First-principles data

FeLaRuSi2 (I-4m2)
functional: MACE-MPA-0 (machine-learned potential)
Voigt–Reuss–Hill shear modulus: 69.63 GPa
Young's modulus E in the Hill approximation: 175.0 GPa
elastic stiffness constant C11: 208.7 GPa
elastic stiffness constant C12: 86.53 GPa
elastic stiffness constant C13: 82.28 GPa
elastic stiffness constant C33: 166.2 GPa

B2Fe2Ni (P4/mbm)
functional: PBEsol+DMFT
largest lasting magnetic moment of any d shell in the paramagnetic regime: 0.797 Bohr magnetons
max. instantaneous d moment: 1.881 Bohr magnetons

AlLaZn3(100) (I4mm), film 4.3 angstroms in thickness
functional: vdW-DF-cx
density of states N(E) averaged over approximately E_F ± 0.2 eV: 0.878 states/eV per atom

SSe5Sn2Ta (Cm)
functional: r2SCAN+D3(BJ)
enthalpy of formation: -0.6 eV/atom

Sc4CN (P2/m), neutral C-on-N antisite, 24-atom cell, from the pure elements
functional: r2SCAN
formation energy E_f: 2.5 eV

CuInMgTi(110) (P4mm), film 8.5 angstroms in thickness
functional: r2SCAN
surface energy: 1.2 J m-2

Cu2Nb(11-20) (P6/mmm), film 6.4 angstroms in thickness
functional: optB86b-vdW
density of states N(E) averaged over approximately E_F ± 0.2 eV: 0.868 states/eV per atom

BaPtSr (F-43m), Au_Pt defect, site fraction 1/8
functional: WC
remark: doubtful
cell spin magnetic moment: 0.087 Bohr magnetons
largest on-site spin moment: 0.001 Bohr magnetons